Q: What does PBEsol give for Vac_Rh× (site 2 of 3) in Sr2Rh4BiSb3 in No. 21 (30-atom cell, from the pure elements)?
A: The E_f is 0.77 eV.

Task: estimate the HSE06+D3 result for a sheet of AlBiSe in P21/m (1 layer).
Answer: avg. NN distance rNN 2.539 Å, thickness between the outermost atoms 3.147 Å, cell parameter a 3.962 Å and b lattice parameter 7.545 Å

Task: estimate the PBEsol+D3(BJ) result for Ga4P2AsSb in No. 6 (remark: doubtful: the k-points may have missed a band edge, or a crossing of bands).
Answer: calculated E_LUMO − E_HOMO 0.051 eV

Task: estimate the r2SCAN+SOC result for H_i× in Ba2Pt3PdZn4 in No. 115 (30-atom cell).
Answer: D(E) averaged from about 0.4 eV below to about 0.4 eV above EF 0.331 states/eV per atom

Task: estimate the PET-MAD-S 1.6 (machine-learned potential) result for the (010) Cd4S3Te surface in No. 8 (4.2 Å film).
Answer: specific surface energy 0.29 J m⁻²

Task: estimate the HSE06 result for Ge_Sn in Pd6SnBi2 in No. 8 (1 in 4).
Answer: ΔE_sub 0.77 eV

Q: What does HSE06 give for Pb_In in PtIn2 in No. 225 (1 in 16)?
A: The ΔE_sub is 0.65 eV.

Q: What does r2SCAN give for the (101) surface of AgBiF4 in P4/mmm (9.8 Å film)?
A: The calculated lowest direct band-gap energy E_dir is 2.498 eV.

Task: estimate the WC result for Ru2Co4Cu in No. 156.
Answer: D(E) averaged from about 0.4 eV below to about 0.4 eV above EF 1.006 states/eV per atom, degree of spin polarisation around EF -33.40 % and maximum site-projected spin moment 1.741 μB

Q: What does PBEsol give for BaSr3Pd in No. 36?
A: The cell parameter a is 8.541 Å, the b lattice parameter is 14.95 Å, the c-axis lattice parameter is 7.087 Å, the crystal density is 3.719 g/cm³, the avg. NN distance rNN is 2.990 Å and the closest atom–atom distance is 2.968 Å.

Q: What does r2SCAN+SOC give for the (001) Ta4Mo surface in No. 139 (8.2 Å film)?
A: The electron work function is 3.89 eV.

Task: estimate the r2SCAN+SOC result for the (110) Ta4W3Mo4 surface in No. 12 (4.4 Å film) (remark: doubtful: it includes the strain energy of another functional's geometry).
Answer: specific surface energy 3.12 J m⁻²

Q: What does LAK give for Br substituting for Se (site 2 of 2) in Pb8S3Se4Te in P4/mmm (1 in 8)?
A: The calculated largest Eg near the Fermi energy is 0.348 eV and the calculated E_LUMO − E_HOMO is 0.000 eV.

Task: estimate the GAM result for the (110) surface of half-Heusler HfRhAs in F-43m (12.7 Å film).
Answer: specific surface energy 1.41 J m⁻²

Q: What does r2SCAN give for Ir4CoAl5 in No. 123?
A: The volume is 13.0 Å³ per atom.

Task: estimate the GW (G0W0@PBEsol) result for Vac_Se× (site 1 of 3) in HgZn5S3Se3 in No. 25 (24-atom cell).
Answer: calculated largest Eg near the Fermi energy 2.471 eV and calculated E_LUMO − E_HOMO 2.471 eV

Task: estimate the BEEF-vdW result for Vac_Zr× (20-fold site) in ZrFeCo2 in No. 12 (36-atom cell).
Answer: D(E) averaged from about 0.4 eV below to about 0.4 eV above EF 1.087 states/eV per atom, degree of spin polarisation around EF -41.75 %, M_tot per cell 37.31 μB and maximum site-projected spin moment 2.539 μB

Task: estimate the HSE06 result for the (11-20) BaSrPdGa surface in No. 160 (4.4 Å film).
Answer: D(E) averaged from about 0.2 eV below to about 0.2 eV above EF 0.562 states/eV per atom

Task: estimate the HSE06+D3 result for an atomically thin sheet of VNICl3 in No. 2 (1 layer).
Answer: CBM depth below vacuum 4.83 eV

Task: estimate the PBEsol result for ZrTiFe2 in No. 123.
Answer: frequency of the lowest Γ-point optical mode (negative values denote imaginary frequencies) 118.1 1/cm

Q: What does r2SCAN give for ScCo2Zn in No. 63 (remark: doubtful: it relaxed to a cell whose proportions differ from the given one's by over 8%)?
A: The magnetic moment per atom is 0.50 μB per atom.

Q: What does PBEsol give for the (11-20) surface of Zr2GaC in R3m (6.6 Å film)?
A: The electron work function is 2.77 eV.

Q: What does r2SCAN give for the (110) Ti3Fe2Ga surface in No. 123 (4.1 Å film)?
A: The specific surface energy is 2.11 J m⁻².

Q: What does vdW-DF3-opt2 give for IrPt in No. 129?
A: The D(E) averaged from about 0.2 eV below to about 0.2 eV above EF is 1.120 states/eV per atom and the average Fermi velocity is 4.465 10⁵ m/s.

Q: What does HSEsol give for a sheet of Mn2GeI6 in P-31m (1 layer) (remark: not the ground state)?
A: The valence band maximum below the vacuum level is 6.42 eV.

Q: What does r2SCAN give for InAl2BAs4 in No. 160?
A: The volume is 22.0 Å³ per atom.

Q: What does PBEsol give for Hf substituting for Bi (3-fold site) in CaBi2TiO6 in R3 (1 in 6)?
A: The M_tot per cell is 1 μB and the maximum site-projected spin moment is 0.359 μB.

Q: What does PET-MAD-S 1.6 (machine-learned potential) give for ZrRhCuSi2 in I-4m2?
A: The formation energy per atom is -0.79 eV atom⁻¹.

Task: estimate the HSE06 result for W_V in ZrVRh6 in No. 123 (1 in 4).
Answer: ΔE_sub 0.28 eV

Q: What does PET-MAD-S 1.6 (machine-learned potential) give for Sc4Au3Ge in No. 166?
A: The bulk elastic modulus is 92 GPa.

Q: What does r2SCAN give for Ga_In (site 1 of 6) in AgIn6Au5Sn3 in No. 1 (1 in 12)?
A: The D(E) averaged from about 0.4 eV below to about 0.4 eV above EF is 0.321 states/eV per atom.

Q: What does r2SCAN give for Al_Ga in MnGaGe in No. 129 (1 in 8)?
A: The cell parameter a is 3.916 Å, the c-axis lattice parameter is 5.911 Å, the average distance from the dopant site to its 9 nearest neighbors is 2.667 Å and the relative change in mean atomic volume is -5.582 %.